Formula; Symmetry; Case; Method; Remark; Net p spin on the atom (in its PAW sphere) [electrons]
wurtzite AlN; P63mc, hexagonal; scandium-for-aluminum substitution paired with the nitrogen self-interstitial, charge +2, spin 1/2, about Cs symmetry, nucleus: N with 1 N at 1.18 Å, 1 Al at 1.93 Å and 1 Sc at 2.34 Å, part of the defect and with the most spin, mean of 2 alike; HSE06 hybrid DFT; -; 0.263
wurtzite GaN; -; lithium-for-gallium substitution paired with a silicon-for-gallium substitution, charge 0, spin 1/2, about Cs symmetry, nucleus: N with 4 Ga at 1.95 to 1.96 Å, 2.99 Å from the atom with the most spin, mean of 2 alike; HSE06 hybrid DFT; -; 0.033
α-Al2O3; R-3c; C on O's site next to Hf on Al's site, charge 0, spin 1/2, about C1 symmetry, nucleus: O with 4 Al at 1.86 to 1.97 Å, 2.63 Å from the atom with the most spin; HSE06 hybrid DFT; -; 0.025
polar orthorhombic HfO2; Pca21, orthorhombic; tantalum-for-hafnium substitution paired with the hydrogen interstitial, charge -1, spin 1/2, about C1 symmetry, nucleus: O with 3 Hf at 2.05 to 2.14 Å and 1 Ta at 2.73 Å, 2.73 Å from the atom with the most spin; HSE06 hybrid DFT; the electron may be partly the host's own; 0.003
β-Ga2O3; C2/m; Zn on Ga's site next to Zr on Ga's site, charge +1, spin 1/2, on the Ga site with 4 O at a mean 1.84 Å and the Ga site with 6 O at a mean 2.00 Å, about C1 symmetry, nucleus: O with 3 Ga at 1.87 to 2.03 Å, 2.38 Å from the atom with the most spin; HSE06 hybrid DFT; -; 0.223
monoclinic ZrO2; P21/c, monoclinic; nitrogen-for-oxygen substitution paired with a nitrogen-for-oxygen substitution, charge -1, spin 1/2, on the O site with 4 Zr at a mean 2.21 Å and the O site with 4 Zr at a mean 2.21 Å, about Ci symmetry, nucleus: N with 4 Zr at 2.12 to 2.27 Å, part of the defect and with the most spin, mean of 2 alike; HSE06 hybrid DFT; this charge is never the stable one; 0.288
hexagonal La2O3; -; cobalt-for-lanthanum substitution, charge +2, spin 3, about Cs symmetry, nucleus: O with 1 Co at 1.84 Å and 3 La at 2.40 Å, 1.84 Å from the atom with the most spin; HSE06 hybrid DFT; a lower, rearranged state exists; 0.292
anatase TiO2; I41/amd; Mn on Ti's site, charge -2, spin 5/2, about D2d symmetry, nucleus: O with 2 Ti at 1.83 to 1.91 Å and 1 Mn at 2.05 Å, 2.05 Å from the atom with the most spin, mean of 4 alike; HSE06 hybrid DFT; -; 0.004